DFT results

When an ordered monolayer of the phosphonic acid C6H2F5O3P (R-PO(OH)2 → RPO3H* + ½ H2, R = pentafluorophenyl) on unmodified silver (111) (Γ = 3.97 molecules nm⁻², 2/cell) is calculated with rev-vdW-DF2 (remark: this kind of calculation missed its lab check; such changes were mostly too negative), the change in work function on coating is 0.84 eV. When an ordered monolayer of the thiol C7H8S (R-SH → RS* + H*, R = benzyl, H* on a surface anion) on clean (101) facet of anatase-phase TiO<sub>2</sub> (Γ = 3.45 molecules nm⁻², 2/cell) is calculated with r2SCAN+rVV10 on rev-vdW-DF2 geometries (remark: this kind of calculation missed its lab check; such changes were mostly too negative; protons moved, so the layer isn't quite the equation's product), the change in work function on coating (the step in the vacuum level, with no band bending) is -1.52 eV. When an ordered monolayer of the carboxylic acid C13H26O2 (R-COOH → RCOO* + H*, R = dodecyl, H* on a surface anion) on bare (10-10) surface of GaN (Γ = 2.43 molecules nm⁻², 2/cell) is calculated with r2SCAN+rVV10 on rev-vdW-DF2 geometries (remark: this kind of calculation missed its lab check; such changes were mostly too negative), the change in work function on coating (the step in the vacuum level, with no band bending) is -1.05 eV. We ran optB88-vdW on rev-vdW-DF2 geometries on an ordered monolayer of the sulfonic acid C10H5F17O3S (R-SO3H → RSO3* + ½ H2, R = 1H,1H,2H,2H-perfluorodecyl) on bare Pt(111) (2.5 molecules per nm², 1 per cell) (remark: this kind of calculation missed its lab check; such changes were mostly too negative; noisy by about 0.05 eV) and found that its change in work function on coating is -0.37 eV. When an ordered monolayer of the thiol C11H24S (R-SH → RS* + ½ H2, R = undecyl) on unmodified nickel (111) (Γ = 5.5 molecules nm⁻², 2/cell) is calculated with optB88-vdW on rev-vdW-DF2 geometries (remark: this kind of calculation missed its lab check; such changes were mostly too negative; noisy by about 0.05 eV), the change in work function on coating is -1.84 eV. We ran rev-vdW-DF2 on an ordered monolayer of the carboxylic acid C7H5F9O2 (R-COOH → RCOO* + ½ H2, R = 1H,1H,2H,2H-perfluorohexyl) on bare (110) surface of NiAl (Γ = 2.89 molecules nm⁻², 1/cell) (remark: this kind of calculation missed its lab check; such changes were mostly too negative) and found that its change in work function on coating is 0.09 eV. We ran BEEF-vdW on rev-vdW-DF2 geometries on an ordered monolayer of the carboxylic acid C11H5F17O2 (R-COOH → RCOO* + ½ H2, R = 1H,1H,2H,2H-perfluorodecyl) on bare W(110) (3.54 molecules per nm², 1 per cell) (remark: this kind of calculation missed its lab check; such changes were mostly too negative; a carboxylate has bent over, and binds through its carbon too) and found that its change in work function on coating is 0.71 eV. We ran r2SCAN+rVV10 on rev-vdW-DF2 geometries on an ordered monolayer of the silanetriol C12H25F3O3Si (O-H* + R-Si(OH)3 → O-Si(OH)2R* + H2O, R = 12,12,12-trifluorododecyl) on 4H-SiC(0001):OH, with a 1:1 ratio of OH to top-layer Si atoms (Γ = 4.07 molecules nm⁻², 1/cell) (remark: this kind of calculation missed its lab check; on the hexagonally stacked one of this polytype's two terraces; such changes were mostly too negative; the silanes aren't cross-linked; the uncoated slab has two close forms, which differ in work function) and found that its change in work function on coating (the step in the vacuum level, with no band bending) is 2.47 eV. When an ordered monolayer of the silanetriol C4H12O3Si (O-H* + R-Si(OH)3 → O-Si(OH)2R* + H2O, R = butyl) on hydroxylated α-phase Al<sub>2</sub>O<sub>3</sub> (1-102) bearing 4.1/nm² terminal OH and 4.1/nm² bridging OH (Γ = 4.11 molecules nm⁻², 1/cell) is calculated with r2SCAN+rVV10 on rev-vdW-DF2 geometries (remark: this kind of calculation missed its lab check; such changes were mostly too negative; the silanes aren't cross-linked), the change in work function on coating (the step in the vacuum level, with no band bending) is 0.00 eV. When an ordered monolayer of the thiol C11H22S (R-SH → RS* + ½ H2, R = undec-10-enyl) on unmodified gold (111) (Γ = 3.92 molecules nm⁻², 2/cell) is calculated with rev-vdW-DF2 (remark: this kind of calculation missed its lab check; without the metal adatoms that real thiolates bind; such changes were mostly too negative; without the herringbone reconstruction), the change in work function on coating is -1.21 eV. When an ordered monolayer of the carboxylic acid C12H24O3 (R-COOH → RCOO* + ½ H2, R = 11-hydroxyundecyl) on unmodified tantalum (110) (Γ = 4.35 molecules nm⁻², 1/cell) is calculated with r2SCAN+rVV10 on rev-vdW-DF2 geometries (remark: this kind of calculation missed its lab check; such changes were mostly too negative; a carboxylate has bent over, and binds through its carbon too), the change in work function on coating is -1.37 eV. When an ordered monolayer of the alcohol C10H5F17O (R-OH → RO* + H*, R = 1H,1H,2H,2H-perfluorodecyl, H* on a surface anion) on clean wurtzite ZnO(10-10) (Γ = 2.98 molecules nm⁻², 1/cell) is calculated with optB88-vdW on rev-vdW-DF2 geometries (remark: this kind of calculation missed its lab check; such changes were mostly too negative; protons moved, so the layer isn't quite the equation's product), the change in work function on coating (the step in the vacuum level, with no band bending) is 0.11 eV. When an ordered monolayer of the thiol C12H26S (R-SH → RS* + ½ H2, R = dodecyl) on bare (110) surface of RuAl (Γ = 3.19 molecules nm⁻², 2/cell) is calculated with BEEF-vdW on rev-vdW-DF2 geometries (remark: this kind of calculation missed its lab check; r2SCAN+rVV10's magnetism here may be an artefact; such changes were mostly too negative), the change in work function on coating is -1.08 eV. We ran BEEF-vdW on rev-vdW-DF2 geometries on an ordered monolayer of the aminosilane C14H16F17NSi (O-H* + R-SiMe2(NMe2) → O-SiMe2R* + HNMe2, R = 1H,1H,2H,2H-perfluorodecyl) on monoclinic HfO<sub>2</sub>(001) hydroxylated to 7.6 bridging OH nm⁻² (Γ = 2.53 molecules nm⁻², 2/cell) (remark: this kind of calculation missed its lab check; such changes were mostly too negative) and found that its change in work function on coating (the step in the vacuum level, with no band bending) is 0.52 eV. We ran rev-vdW-DF2 on an ordered monolayer of C6H6O (R-OH → RO* + H*, R = phenyl, H* on a surface anion) on bare tetragonal SrTiO3(001), SrO-ended (Γ = 3.3 molecules nm⁻², 1/cell) (remark: this kind of calculation missed its lab check; such changes were mostly too negative) and found that its change in work function on coating (the step in the vacuum level, with no band bending) is 2.12 eV. When an ordered monolayer of the thiol C12H10S (R-SH → RS* + H*, R = biphenyl-4-yl, H* on a surface anion) on unpassivated (110) face of rutile-structured SnO<sub>2</sub> (Γ = 2.33 molecules nm⁻², 1/cell) is calculated with optB88-vdW on rev-vdW-DF2 geometries (remark: this kind of calculation missed its lab check; sensitive to the slab's thickness; such changes were mostly too negative), the change in work function on coating (the step in the vacuum level, with no band bending) is -1.60 eV.